compound & functional & distance between the newly bonded Ta and C atoms in the first product [Å] & Ta–C Mayer bond order in the first product (new bond) & Ta Hirshfeld charge (first product) [e] & length of the newly formed Al–Br bond in the second product [Å] & second-product Mayer bond order for the newly created Al–Br bond & partial atomic charge of aluminum in the second product (Hirshfeld method) [e] \\
\hline
vapor-phase conversion of Ta(CH3)2Br3 and Al(CH3)3 into Ta(CH3)3Br2 and Al(CH3)2Br by exchange of ligands & ωB97X-D3(BJ) & 2.14 & 1.11 & 0.65 & 2.27 & 1.12 & 0.55 \\